First-principles data

Compound  Symmetry  Method  Mean distance from O to its 6 nearest neighbours [Å]  Mean distance from Se to its 6 nearest neighbours [Å]
La$_{8}$Se$_{3}$O  No. 8  r2SCAN  2.623  3.001